{"compound": "Ag3BO3", "space_group": "R-3c", "system": "Ge on B's site", "method": "DFT-HSE06", "E(+/0) - E_VBM [eV]": 0.89, "E_CBM - E(+/0) [eV]": 1.33, "E(0/-) - E_VBM [eV]": 1.60, "E_CBM - E(0/-) [eV]": 0.62}